Crystal; System; Method; Remark; Result
model structure 2 for the SiO₂-on-Si(001) system; "Si atom (bonded to 1 H at 1.65 Å, 1 O at 1.72 Å and 3 Si at 2.39 to 2.43 Å; bonded to the added H; 2.1 Å into the Si from the interface) at interstitial H (charge -1; 3.1 Å into the Si from the interface) in a stack"; PBEsol ΔSCF on HSE06 geometries; "atoms' shifts narrowly missed their lab check; one small model of the interface; the frozen core made Si's shifts 12% too large in test molecules"; "core-level Si 2p binding-energy shift (relative to the mean line inside the Si without the defect) 0.24 eV; initial-state part of the Si 2p shift (relative to the mean line inside the Si without the defect) 0.09 eV; final-state (screening) part of the Si 2p shift (relative to the mean line inside the Si without the defect) 0.15 eV"
c-Si; As_Si-Clᵢ, charge 0, atom: Si with 1 Cl at 2.06 Å and 3 Si at 2.32 to 2.33 Å, 2.1 Å from the defect; r2SCAN ΔSCF; "such values missed their lab check; one k-point can split like atoms by about 0.3 eV; the frozen core may make Si's shifts 10 to 20% too large"; "core-level Si 2p binding-energy shift (relative to the perfect crystal) 0.39 eV; initial-state part of the Si 2p shift (relative to the perfect crystal) 0.35 eV; final-state (screening) part of the Si 2p shift (relative to the perfect crystal) 0.04 eV"
SiO₂ on the (0001) and (000-1) surfaces of 4H-SiC; "Si atom (bonded to 1 N at 1.67 Å and 3 C at 1.89 to 1.90 Å; bonded to the added N; 5.7 Å into the 4H-SiC from the interface at the Si face (0001) of 4H-SiC) at a C vacancy with 3 N in place of 3 Si beside it (charge -3; 3.8 Å into the 4H-SiC from the interface at the Si face (0001) of 4H-SiC) in a stack"; PBEsol ΔSCF on HSE06 geometries; "atoms' shifts narrowly missed their lab check; one small model of the interface; includes a wider rearrangement of the stack; atoms move off their sites; the frozen core made Si's shifts 12% too large in test molecules"; "core-level Si 2p binding-energy shift (relative to the same atom without the defect) -0.95 eV; initial-state part of the Si 2p shift (relative to the same atom without the defect) -1.04 eV; final-state (screening) part of the Si 2p shift (relative to the same atom without the defect) 0.09 eV"